| compound | space group | case | theory | remark | result |
|---|---|---|---|---|---|
| BeMg₃S₄ | R-3m | - | DFT-r2SCAN | doubtful | directionally averaged hole effective mass (harmonic mean) 0.668 m_e |
| KRbI₂O₆ | Pm | - | DFT-r2SCAN | - | directionally averaged hole effective mass (harmonic mean) 0.666 m_e |
| CsIBr₂ | R-3m | - | PBEsol+D4 | - | directionally averaged hole effective mass (harmonic mean) 1.142 m_e; Hill-averaged shear modulus GH 6.72 GPa; isotropic Young's modulus in the Voigt–Reuss–Hill (VRH) scheme 17.20 GPa; elastic constant C11 24.01 GPa; elastic constant C12 9.27 GPa |
| ScCdCuS₃ | Cm | - | DFT-PBEsol | doubtful | directionally averaged hole effective mass (harmonic mean) 1.133 m_e |
| Mg₅CaAs₄ | P-3m1 | - | r2SCAN+rVV10 | - | directionally averaged hole effective mass (harmonic mean) 0.264 m_e |
| rock-salt NaBr | Fm-3m | -1% uniaxial strain along [110] | LDA+SOC | - | directionally averaged hole effective mass (harmonic mean) 0.967 m_e |
| ZnPb₄S₄Se | R3m | - | DFT-PBEsol | - | directionally averaged hole effective mass (harmonic mean) 0.685 m_e |
| AlIn₅P₄As₂ | P3m1 | - | DFT-r2SCAN | - | directionally averaged hole effective mass (harmonic mean) 0.175 m_e |
| ordered Ga₀.₅Al₀.₅Sb | C2/m | - | HLE16 | - | directionally averaged hole effective mass (harmonic mean) 0.266 m_e |
| PtSrSO₆ | P312 | - | BEEF-vdW | - | directionally averaged hole effective mass (harmonic mean) 3.357 m_e; Hill-averaged shear modulus GH 50.92 GPa; isotropic Young's modulus in the Voigt–Reuss–Hill (VRH) scheme 132.4 GPa; elastic constant C11 241.1 GPa; elastic constant C12 119.0 GPa |
| Al2SiSe | I-42d | - | DFT (LDA) | - | directionally averaged hole effective mass (harmonic mean) 0.549 m_e; Hill-averaged shear modulus GH 32.63 GPa; isotropic Young's modulus in the Voigt–Reuss–Hill (VRH) scheme 84.03 GPa; elastic constant C11 93.54 GPa; elastic constant C12 53.76 GPa |
| LiGa3As2Te2 | P-4m2 | - | DFT-r2SCAN | doubtful | directionally averaged hole effective mass (harmonic mean) 0.279 m_e |